Si-C bond breaking by acid hydrolysis (H3O⁺, aqueous) in the Si(OH)3-CH3 cluster model of a low-dielectric-constant organosilicate, no added explicit waters, c(etchant) = 1 mol dm⁻³, adduct-free direct pathway / r2SCAN-D4/SMD//B3LYP-D4 (remark: this method missed its lab check; a structure keeps a stray imaginary mode; with so few waters the separated reactants lie too high, so the etchant seems too reactive) / Gibbs energy of the reactant complex relative to the separated reactants (25 °C): -11.9 kJ/mol
the aqueous cleavage of the Si-N bond of Si(OH)F2-NHSiH3 (a cluster model of silicon nitride) by two HF, 3 further explicit waters, etchant at 1 mol/L, its parts already together, associative path / PBE0-D3(BJ)/SMD//B3LYP-D4 (remark: this method missed its lab check) / Gibbs energy of the reactant complex relative to the separated reactants (25 °C): 23.5 kJ/mol / Gibbs energy of the first transition state relative to the separated reactants (Si-F forms and H transfer, 25 °C): 40.9 kJ/mol / Gibbs energy of the first intermediate relative to the separated reactants (adduct, 25 °C): 14.2 kJ/mol / Gibbs energy of the second transition state relative to the separated reactants (H transfer, 25 °C): 12.4 kJ/mol / Gibbs energy of the second intermediate relative to the separated reactants (adduct, 25 °C): -8.2 kJ/mol / Gibbs energy of the product complex relative to the separated reactants (25 °C): -57.6 kJ/mol
Si–Cl bond scission by OH⁻(aq) in the Si(SiH3)3–Cl cluster representing a halogen-etched Si surface, associative attack at 1 molar etchant, with 4 more water molecules included explicitly / PBE0-D3(BJ)/SMD//B3LYP-D4 (remark: this method missed its lab check) / Gibbs energy of the reactant complex relative to the separated reactants (25 °C): 32.6 kJ/mol / Gibbs energy of the intermediate relative to the separated reactants (adduct, 25 °C): 13.7 kJ/mol / Gibbs energy of the product complex relative to the separated reactants (25 °C): -74.4 kJ/mol
H3PO4(aq) cleavage of the Si-O linkage in SiF3-OAl(OH)3⁻, a cluster representing Al silicate, associative attack at 1 molar etchant, with 3 more water molecules included explicitly / r2SCAN-D4/SMD//B3LYP-D4 (remark: this method missed its lab check; includes the metal's uptake of water; the metal may hold too few waters; forms with a further bridge, which can be much lower, were left out) / Gibbs energy of the reactant complex relative to the separated reactants (25 °C): -24.4 kJ/mol / Gibbs energy of the first transition state relative to the separated reactants (Si-O forms, 25 °C): 1.8 kJ/mol / Gibbs energy of the first intermediate relative to the separated reactants (adduct, 25 °C): -11.6 kJ/mol / Gibbs energy of the second intermediate relative to the separated reactants (adduct, 25 °C): 1.9 kJ/mol / Gibbs energy of the third transition state relative to the separated reactants (Si-O forms, 25 °C): 10.4 kJ/mol / Gibbs energy of the third intermediate relative to the separated reactants (adduct, 25 °C): -14.1 kJ/mol
water attack on cluster-modeled SiGe (Ge(SiH3)3-OH) with Ge-O bond rupture in aqueous solution, direct pathway with no adduct intermediate, in pure water, 3 extra water molecules treated explicitly / ωB97M-V/C-PCM//B3LYP-D4 (remark: this method missed its lab check) / Gibbs energy of the reactant complex relative to the separated reactants (25 °C): 15.5 kJ/mol / Gibbs energy of the transition state relative to the separated reactants (Ge-O forms, Ge-O breaks and 4 H transfers, 25 °C): 109.0 kJ/mol / Gibbs energy of the product complex relative to the separated reactants (25 °C): 13.2 kJ/mol
Hf(OH)3-NH2 + H3O⁺ acid hydrolysis reaction (aq, Hf–N cleavage, cluster model of oxidized Hf nitride surface), hydrolysis reaction, 3 additional explicit waters, etchant concentration 1 mol/L / ωB97M-V/C-PCM//B3LYP-D4 (remark: this method missed its lab check; includes the metal's uptake of water; the metal may hold too few waters) / Gibbs energy of the reactant complex relative to the separated reactants (25 °C): -158.1 kJ/mol / Gibbs energy of the transition state relative to the separated reactants (Hf-N breaks, 25 °C): -108.8 kJ/mol / Gibbs energy of the product complex relative to the separated reactants (25 °C): -175.4 kJ/mol
Si–Si bond of the Si cluster SiH(SiH3)F–SiH3 oxidized by aqueous CH3C(O)OOH in the presence of HF, 3 additional explicit water molecules, 1 M preassociated etchant, stepwise oxidation / r2SCAN-D4/SMD//B3LYP-D4 (remark: this method missed its lab check) / Gibbs energy of the reactant complex relative to the separated reactants (25 °C): 28.9 kJ/mol / Gibbs energy of the intermediate relative to the separated reactants (adduct, 25 °C): 32.9 kJ/mol / Gibbs energy of the second transition state relative to the separated reactants (Si-O forms, Si-Si breaks, O-O breaks and 3 H transfers, 25 °C): 36.8 kJ/mol / Gibbs energy of the product complex relative to the separated reactants (25 °C): -492.8 kJ/mol
water attack on cluster-modeled WO3 (WO2(OH)-OWO2OH) with W-O bond rupture in aqueous solution, pure-water hydrolysis, 2 explicit water molecules added / ωB97M-V/C-PCM//B3LYP-D4 (remark: this method missed its lab check; includes the metal's uptake of water; the metal may hold too few waters; forms with a further bridge, which can be much lower, were left out) / Gibbs energy of the reactant complex relative to the separated reactants (25 °C): -47.3 kJ/mol / Gibbs energy of the product complex relative to the separated reactants (25 °C): -24.3 kJ/mol
wet-etch reaction in which aqueous OH⁻ breaks the Ge-Ge bond of germanium modeled as a GeH2(GeH3)-GeH3 cluster, direct reaction in 1 M etchant without forming an adduct, 4 extra explicit solvent waters / ωB97M-V/C-PCM//B3LYP-D4 (remark: this method missed its lab check) / Gibbs energy of the reactant complex relative to the separated reactants (25 °C): 39.2 kJ/mol / Gibbs energy of the first transition state relative to the separated reactants (Ge-O forms and Ge-Ge breaks, 25 °C): 103.0 kJ/mol / Gibbs energy of the intermediate relative to the separated reactants (with the bond broken and a new group on the center, 25 °C): 86.9 kJ/mol / Gibbs energy of the second transition state relative to the separated reactants (H transfer, 25 °C): 102.7 kJ/mol / Gibbs energy of the product complex relative to the separated reactants (25 °C): 39.7 kJ/mol
Ge-Ge bond scission of the Ge model cluster GeH(OH)2-GeH3 by H3O⁺-mediated acid hydrolysis in water, direct reaction in 1 M etchant without forming an adduct, 3 extra explicit solvent waters / r2SCAN-D4/SMD//B3LYP-D4 (remark: this method missed its lab check; probably too high, as the hydronium must stay beside the bond) / Gibbs energy of the reactant complex relative to the separated reactants (25 °C): 21.5 kJ/mol / Gibbs energy of the first transition state relative to the separated reactants (Ge-O forms, Ge-Ge breaks and H transfer, 25 °C): 181.2 kJ/mol / Gibbs energy of the intermediate relative to the separated reactants (with the bond broken and a new group on the center, 25 °C): 163.0 kJ/mol / Gibbs energy of the product complex relative to the separated reactants (25 °C): 20.6 kJ/mol
Sc-O bond scission by aqueous HF2⁻ in Sc(OH)2(H2O)-OSi(OH)3 (a model cluster for Sc silicate), 3 additional explicit waters, etchant concentration 1 mol/L, via initial coordination of the entering group to the metal / LC-ωPBE-D3(BJ)/SMD//B3LYP-D4 (remark: this method missed its lab check; includes the metal's uptake of water; the metal may hold too few waters; forms with a further bridge, which can be much lower, were left out) / Gibbs energy of the reactant complex relative to the separated reactants (25 °C): -61.2 kJ/mol / Gibbs energy of the first transition state relative to the separated reactants (Sc-F forms, 25 °C): -34.3 kJ/mol / Gibbs energy of the first intermediate relative to the separated reactants (with the bond whole and a new group other than water on the metal, 25 °C): -87.9 kJ/mol / Gibbs energy of the second transition state relative to the separated reactants (Sc-F forms, 25 °C): -56.1 kJ/mol / Gibbs energy of the second intermediate relative to the separated reactants (with the bond whole and a new group other than water on the metal, 25 °C): -106.2 kJ/mol / Gibbs energy of the third transition state relative to the separated reactants (2 H transfers, 25 °C): -84.6 kJ/mol
the aqueous cleavage of the Si-O bond of Si(OSiH3)(OH)2-OSiH3 (a cluster model of SiO2) by F⁻, 2 further explicit waters, etchant at 1 mol/L, associative path / DLPNO-CCSD(T)/CBS//B3LYP-D4 plus ωB97M-V/SMD solvation (remark: this method missed its lab check) / Gibbs energy of the reactant complex relative to the separated reactants (25 °C): 7.6 kJ/mol / Gibbs energy of the first transition state relative to the separated reactants (Si-F forms, 25 °C): 21.4 kJ/mol / Gibbs energy of the intermediate relative to the separated reactants (adduct, 25 °C): 11.3 kJ/mol / Gibbs energy of the second transition state relative to the separated reactants (Si-O breaks, 25 °C): 54.0 kJ/mol / Gibbs energy of the product complex relative to the separated reactants (25 °C): 22.2 kJ/mol
the aqueous cleavage of the Si-O bond of SiF-O at a corner of the cage Si4O6, whose other corners bear H (a cluster model of SiO2) by water (helped by H3PO4), 3 further explicit waters, etchant at 1 mol/L, associative path / ωB97M-V/SMD//B3LYP-D4 (remark: this method missed its lab check) / Gibbs energy of the reactant complex relative to the separated reactants (25 °C): 24.0 kJ/mol / Gibbs energy of the first transition state relative to the separated reactants (Si-O forms, 25 °C): 34.0 kJ/mol / Gibbs energy of the first intermediate relative to the separated reactants (adduct, 25 °C): 24.3 kJ/mol / Gibbs energy of the second transition state relative to the separated reactants (2 H transfers, 25 °C): 40.5 kJ/mol / Gibbs energy of the second intermediate relative to the separated reactants (adduct, 25 °C): 27.9 kJ/mol / Gibbs energy of the third transition state relative to the separated reactants (Si-O breaks and H transfer, 25 °C): 30.0 kJ/mol
aqueous-phase Si–C bond cleavage by H2O in Si(OH)3-CH2SiH3 (SiC or SiCO cluster model), associative reaction in pure water with 6 more waters included explicitly / LC-ωPBE-D3(BJ)/SMD//B3LYP-D4 (remark: this method missed its lab check) / Gibbs energy of the reactant complex relative to the separated reactants (25 °C): 9.5 kJ/mol / Gibbs energy of the intermediate relative to the separated reactants (adduct, 25 °C): 65.6 kJ/mol / Gibbs energy of the second transition state relative to the separated reactants (Si-C breaks and 2 H transfers, 25 °C): 185.3 kJ/mol / Gibbs energy of the product complex relative to the separated reactants (25 °C): -68.3 kJ/mol
the aqueous oxidation of the Si-Si bond of Si(OH)3-Si(SiH3)(GeH3)2 (a cluster model of SiGe) by HO2⁻, 3 further explicit waters, etchant at 1 mol/L, multistep oxidation / PBE0-D3(BJ)/SMD//B3LYP-D4 (remark: this method missed its lab check) / Gibbs energy of the reactant complex relative to the separated reactants (25 °C): -23.5 kJ/mol / Gibbs energy of the first transition state relative to the separated reactants (Si-O forms and H transfer, 25 °C): 22.0 kJ/mol / Gibbs energy of the intermediate relative to the separated reactants (adduct, 25 °C): 0.0 kJ/mol / Gibbs energy of the second transition state relative to the separated reactants (Si-O forms, Si-Si breaks, O-O breaks and H transfer, 25 °C): 12.0 kJ/mol / Gibbs energy of the product complex relative to the separated reactants (25 °C): -506.8 kJ/mol
oxidation of the Si-Si bond in the silicon cluster model SiF3-SiH3 by H2SO5 in aqueous solution, 3 additional explicit water molecules, 1 M preassociated etchant, stepwise oxidation / r2SCAN-D4/SMD//B3LYP-D4 (remark: this method missed its lab check) / Gibbs energy of the reactant complex relative to the separated reactants (25 °C): 25.2 kJ/mol / Gibbs energy of the intermediate relative to the separated reactants (adduct, 25 °C): 48.1 kJ/mol / Gibbs energy of the second transition state relative to the separated reactants (Si-O forms, Si-Si breaks, O-O breaks and H transfer, 25 °C): 34.3 kJ/mol / Gibbs energy of the product complex relative to the separated reactants (25 °C): -500.6 kJ/mol
the aqueous cleavage of the Sn-O bond of Sn(OH)3-OSn(OH)3 (a cluster model of SnO2) by H3PO4, 2 further explicit waters, etchant at 1 mol/L, a path on which the metal first binds the new group / r2SCAN-D4/SMD//B3LYP-D4 (remark: this method missed its lab check; includes the metal's uptake of water; the metal may hold too few waters; forms with a further bridge, which can be much lower, were left out) / Gibbs energy of the reactant complex relative to the separated reactants (25 °C): -72.3 kJ/mol / Gibbs energy of the first transition state relative to the separated reactants (Sn-O forms and H transfer, 25 °C): -59.6 kJ/mol / Gibbs energy of the first intermediate relative to the separated reactants (with the bond whole and a new group other than water on the metal, 25 °C): -110.4 kJ/mol / Gibbs energy of the second intermediate relative to the separated reactants (with the bond whole and a new group other than water on the metal, 25 °C): -128.2 kJ/mol / Gibbs energy of the product complex relative to the separated reactants (25 °C): -80.6 kJ/mol
aqueous-phase rupture of the Sn–O linkage by HF in a tin-oxo photoresist modeled as the cluster Sn(CH3)(OH)2-OSn(OH)2CH3, 3 additional explicit waters, etchant concentration 1 mol/L, via initial coordination of the entering group to the metal / ωB97M-V/SMD//B3LYP-D4 (remark: this method missed its lab check; includes the metal's uptake of water; the metal may hold too few waters; forms with a further bridge, which can be much lower, were left out) / Gibbs energy of the reactant complex relative to the separated reactants (25 °C): -20.4 kJ/mol / Gibbs energy of the first transition state relative to the separated reactants (Sn-F forms, 25 °C): -8.7 kJ/mol / Gibbs energy of the intermediate relative to the separated reactants (with the bond whole and a new group other than water on the metal, 25 °C): -51.5 kJ/mol / Gibbs energy of the second transition state relative to the separated reactants (Sn-O breaks, 25 °C): -26.3 kJ/mol / Gibbs energy of the product complex relative to the separated reactants (25 °C): -34.7 kJ/mol
aqueous hydrolysis of the Si-O bond joining Si(CH2CH2CF3)(CH3)2 and OSiH3 in a silylated-oxide or low-k-film cluster model, with water as the only reagent, associative reaction in pure water with 3 more waters included explicitly / LC-ωPBE-D3(BJ)/SMD//B3LYP-D4 (remark: this method missed its lab check) / Gibbs energy of the reactant complex relative to the separated reactants (25 °C): 25.0 kJ/mol / Gibbs energy of the first transition state relative to the separated reactants (Si-O forms, 25 °C): 151.9 kJ/mol / Gibbs energy of the intermediate relative to the separated reactants (adduct, 25 °C): 142.7 kJ/mol / Gibbs energy of the second transition state relative to the separated reactants (Si-O breaks and H transfer, 25 °C): 149.3 kJ/mol / Gibbs energy of the product complex relative to the separated reactants (25 °C): 32.2 kJ/mol
aqueous reaction of HF with Si(OH)3–NHSiH3 (a molecular model of silicon nitride) to cleave the Si–N linkage, associative attack at 1 molar etchant, with 4 more water molecules included explicitly / ωB97M-V/SMD//B3LYP-D4 (remark: this method missed its lab check) / Gibbs energy of the reactant complex relative to the separated reactants (25 °C): 21.3 kJ/mol / Gibbs energy of the first transition state relative to the separated reactants (Si-F forms, 25 °C): 50.5 kJ/mol / Gibbs energy of the intermediate relative to the separated reactants (adduct, 25 °C): -10.0 kJ/mol / Gibbs energy of the second transition state relative to the separated reactants (Si-N breaks, 25 °C): 0.6 kJ/mol / Gibbs energy of the product complex relative to the separated reactants (25 °C): -32.1 kJ/mol
wet chemical oxidation of the Si-Si bond in silicon (cluster model Si(SiH3)(OH)2-SiH3) by aqueous HO2⁻, 4 extra explicit H2O, [etchant] = 1 M, multistep oxidation pathway / ωB97M-V/SMD//B3LYP-D4 (remark: this method missed its lab check) / Gibbs energy of the reactant complex relative to the separated reactants (25 °C): -15.8 kJ/mol / Gibbs energy of the first transition state relative to the separated reactants (Si-O forms, 25 °C): 12.4 kJ/mol / Gibbs energy of the intermediate relative to the separated reactants (adduct, 25 °C): 0.9 kJ/mol / Gibbs energy of the second transition state relative to the separated reactants (Si-O forms, Si-Si breaks, O-O breaks and H transfer, 25 °C): 12.4 kJ/mol / Gibbs energy of the product complex relative to the separated reactants (25 °C): -563.9 kJ/mol
Si-Si bond cleavage in Si(SiH3)(OH)2-SiH3 (a cluster model of silicon) by F⁻ in aqueous solution, associative attack at 1 molar etchant, with 6 more water molecules included explicitly / ωB97M-V/C-PCM//B3LYP-D4 (remark: this method missed its lab check) / Gibbs energy of the reactant complex relative to the separated reactants (25 °C): 5.0 kJ/mol / Gibbs energy of the first transition state relative to the separated reactants (Si-F forms, 25 °C): 31.5 kJ/mol / Gibbs energy of the first intermediate relative to the separated reactants (adduct, 25 °C): 11.6 kJ/mol / Gibbs energy of the second transition state relative to the separated reactants (Si-Si breaks, 25 °C): 28.3 kJ/mol / Gibbs energy of the second intermediate relative to the separated reactants (with the bond broken and a new group on the center, 25 °C): 10.8 kJ/mol / Gibbs energy of the third transition state relative to the separated reactants (H transfer, 25 °C): 13.3 kJ/mol
aqueous cleavage of the Si-Ge bond of SiH-Ge at a corner of a ten-atom cage cut from silicon and capped with H, as on a (111) face, with Si elsewhere (a cluster model of SiGe) by F⁻, associative attack at 1 molar etchant, with 3 more water molecules included explicitly / ωB97M-V/SMD//B3LYP-D4 (remark: this method missed its lab check) / Gibbs energy of the reactant complex relative to the separated reactants (25 °C): 31.0 kJ/mol / Gibbs energy of the first transition state relative to the separated reactants (Si-F forms, 25 °C): 53.3 kJ/mol / Gibbs energy of the first intermediate relative to the separated reactants (adduct, 25 °C): 42.2 kJ/mol / Gibbs energy of the second intermediate relative to the separated reactants (with the bond broken and a new group on the center, 25 °C): 64.9 kJ/mol / Gibbs energy of the third intermediate relative to the separated reactants (with the bond broken and a new group on the center, 25 °C): 76.0 kJ/mol / Gibbs energy of the fourth transition state relative to the separated reactants (H transfer, 25 °C): 91.8 kJ/mol
aqueous-phase Si–O bond cleavage by H2O in a Si(CH3)F2-OSiH3 cluster model of low-k organosilicate glass, associative reaction in pure water with 3 more waters included explicitly / ωB97M-V/C-PCM//B3LYP-D4 (remark: this method missed its lab check) / Gibbs energy of the reactant complex relative to the separated reactants (25 °C): 26.6 kJ/mol / Gibbs energy of the first transition state relative to the separated reactants (Si-O forms, 25 °C): 48.3 kJ/mol / Gibbs energy of the intermediate relative to the separated reactants (adduct, 25 °C): 46.7 kJ/mol / Gibbs energy of the second transition state relative to the separated reactants (Si-O breaks and 3 H transfers, 25 °C): 84.9 kJ/mol / Gibbs energy of the product complex relative to the separated reactants (25 °C): 32.0 kJ/mol
wet-chemical oxidation of the Ge-Ge bond in the germanium model cluster GeH2(OH)-GeH3 by aqueous H2O2 containing HCl, 3 additional explicit water molecules, 1 M preassociated etchant, stepwise oxidation / ωB97M-V/C-PCM//B3LYP-D4 (remark: this method missed its lab check) / Gibbs energy of the reactant complex relative to the separated reactants (25 °C): 11.4 kJ/mol / Gibbs energy of the first intermediate relative to the separated reactants (adduct, 25 °C): 9.6 kJ/mol / Gibbs energy of the second transition state relative to the separated reactants (H transfer, 25 °C): 16.9 kJ/mol / Gibbs energy of the second intermediate relative to the separated reactants (adduct, 25 °C): 19.8 kJ/mol / Gibbs energy of the product complex relative to the separated reactants (25 °C): -372.5 kJ/mol
aqueous hydrolysis of the silicon model compound Si(SiH3)(OH)2-SiH3 at the Si-Si bond, no added explicit waters, c(etchant) = 1 mol dm⁻³, adduct-free direct pathway / r2SCAN-D4/SMD//B3LYP-D4 (remark: this method missed its lab check) / Gibbs energy of the reactant complex relative to the separated reactants (25 °C): 2.4 kJ/mol / Gibbs energy of the transition state relative to the separated reactants (Si-O forms, Si-Si breaks and H transfer, 25 °C): 135.0 kJ/mol / Gibbs energy of the product complex relative to the separated reactants (25 °C): -95.3 kJ/mol
the aqueous cleavage of the Si-O bond of Si(OSiH3)3-OH (a cluster model of SiO2) by NH2O⁻, 3 further explicit waters, etchant at 1 mol/L, associative path / r2SCAN-D4/SMD//B3LYP-D4 (remark: this method missed its lab check) / Gibbs energy of the reactant complex relative to the separated reactants (25 °C): -30.0 kJ/mol / Gibbs energy of the first transition state relative to the separated reactants (Si-O forms and H transfer, 25 °C): 10.2 kJ/mol / Gibbs energy of the intermediate relative to the separated reactants (adduct, 25 °C): -7.1 kJ/mol / Gibbs energy of the second transition state relative to the separated reactants (Si-O breaks, 25 °C): 57.0 kJ/mol / Gibbs energy of the product complex relative to the separated reactants (25 °C): 37.5 kJ/mol
the aqueous oxidation of the Si-Ge bond of Si(GeH3)3-GeH3 (a cluster model of SiGe) by H2O2 with NH3, 3 further explicit waters, etchant at 1 mol/L, its parts already together, multistep oxidation / PBE0-D3(BJ)/SMD//B3LYP-D4 (remark: this method missed its lab check) / Gibbs energy of the reactant complex relative to the separated reactants (25 °C): 26.4 kJ/mol / Gibbs energy of the first transition state relative to the separated reactants (Si-O forms, 25 °C): 69.6 kJ/mol / Gibbs energy of the intermediate relative to the separated reactants (adduct, 25 °C): 63.6 kJ/mol / Gibbs energy of the second transition state relative to the separated reactants (Ge-O forms, Si-Ge breaks and O-O breaks, 25 °C): 89.8 kJ/mol / Gibbs energy of the product complex relative to the separated reactants (25 °C): -359.6 kJ/mol
Si-Si bond cleavage in Si(OH)3-SiF3 (a cluster model of silicon) by HF in aqueous solution, associative attack at 1 molar etchant, with 3 more water molecules included explicitly / r2SCAN-D4/SMD//B3LYP-D4 (remark: this method missed its lab check) / Gibbs energy of the reactant complex relative to the separated reactants (25 °C): 9.1 kJ/mol / Gibbs energy of the first transition state relative to the separated reactants (Si-F forms and 2 H transfers, 25 °C): 27.5 kJ/mol / Gibbs energy of the first intermediate relative to the separated reactants (adduct, 25 °C): 11.0 kJ/mol / Gibbs energy of the second transition state relative to the separated reactants (Si-Si breaks, 25 °C): 42.8 kJ/mol / Gibbs energy of the second intermediate relative to the separated reactants (with the bond broken and a new group on the center, 25 °C): 9.9 kJ/mol / Gibbs energy of the product complex relative to the separated reactants (25 °C): -121.2 kJ/mol
the aqueous oxidation of the Si-H bond of Si(SiH3)F2-H (a cluster model of silicon) by H2O2 with HF, 3 further explicit waters, etchant at 1 mol/L, its parts already together, multistep oxidation / DLPNO-CCSD(T)/CBS//B3LYP-D4 plus ωB97M-V/SMD solvation (remark: this method missed its lab check) / Gibbs energy of the reactant complex relative to the separated reactants (25 °C): 26.2 kJ/mol / Gibbs energy of the intermediate relative to the separated reactants (adduct, 25 °C): 49.2 kJ/mol / Gibbs energy of the second transition state relative to the separated reactants (H-O forms, Si-H breaks, O-O breaks and H transfer, 25 °C): 87.3 kJ/mol / Gibbs energy of the product complex relative to the separated reactants (25 °C): -457.4 kJ/mol
HCl-induced rupture of the Zn–O bond of Zn(OH)(H2O)2–OIn(OH)2(H2O) in aqueous medium (cluster representing an oxide of In, Ga, Zn or Sn, like IGZO or ITO), 1 M pre-complexed etchant, +3 explicit H2O, new metal-ligand bond forms first / r2SCAN-D4/SMD//B3LYP-D4 (remark: this method missed its lab check; includes the metal's uptake of water; the metal may hold too few waters; forms with a further bridge, which can be much lower, were left out) / Gibbs energy of the reactant complex relative to the separated reactants (25 °C): -74.9 kJ/mol / Gibbs energy of the first transition state relative to the separated reactants (Zn-Cl forms, 25 °C): -64.7 kJ/mol / Gibbs energy of the intermediate relative to the separated reactants (with the bond whole and a new group other than water on the metal, 25 °C): -103.6 kJ/mol / Gibbs energy of the second transition state relative to the separated reactants (Zn-O forms and Zn-O breaks, 25 °C): -61.2 kJ/mol / Gibbs energy of the product complex relative to the separated reactants (25 °C): -89.7 kJ/mol
attack of OH⁻, accompanied by N(CH3)4⁺, that cleaves the Si–Ge bond of SiH(GeH3)(OH)-GeH3 (a molecular model of SiGe) in water, 3 more waters included explicitly, 1 mol dm⁻³ etchant with its components already associated, proceeds associatively / PBE0-D3(BJ)/SMD//B3LYP-D4 (remark: this method missed its lab check) / Gibbs energy of the reactant complex relative to the separated reactants (25 °C): -24.6 kJ/mol / Gibbs energy of the first transition state relative to the separated reactants (Si-O forms, 25 °C): 40.4 kJ/mol / Gibbs energy of the first intermediate relative to the separated reactants (adduct, 25 °C): 5.1 kJ/mol / Gibbs energy of the second intermediate relative to the separated reactants (with the bond broken and a new group on the center, 25 °C): -27.5 kJ/mol / Gibbs energy of the third transition state relative to the separated reactants (H transfer, 25 °C): -18.6 kJ/mol / Gibbs energy of the product complex relative to the separated reactants (25 °C): -78.6 kJ/mol